Calculated properties

Within SevenNet-0+D3(BJ) (machine-learned potential), a neutral interstitial H atom in orthorhombic Na3POS3 (space group No. 36) (32-atom host supercell, chemical potentials taken from the elemental phases) is found to have a defect formation enthalpy ΔH_f of 0.10 eV.
orthorhombic PtNi2 (space group No. 63) was studied in PET-OMat-S (machine-learned potential), where its atomic volume equals 12.5 Å3/atom.